CCSD(T)//PBE0-D3(BJ) predicts that the gas-phase reaction NiCl2(NH2Me) → NiCl2 + MeNH2 (remark: the program warned about an electronic state) has a bond dissociation enthalpy at 298 K of 137.7 kJ/mol.
CCSD(T)//PBE0-D3(BJ) gives the gas-phase reaction NiCl2(CO) → NiCl2 + CO (remark: a ground state's spin is unsure; the program warned about an electronic state) a bond dissociation enthalpy at 298 K of 51.4 kJ/mol.
CCSD(T)//PBE0-D3(BJ) gives the gas-phase reaction GaMe2(OAc) → GaMe2 + OAc (remark: not checked against measurements; the program warned about an electronic state) a bond dissociation enthalpy at 298 K of 499.3 kJ/mol.
CCSD(T)//PBE0-D3(BJ) gives the gas-phase reaction Rh(OAc)3 → Rh(OAc)2 + OAc (remark: not checked against measurements; the program warned about an electronic state) a bond dissociation enthalpy at 298 K of 313.3 kJ/mol.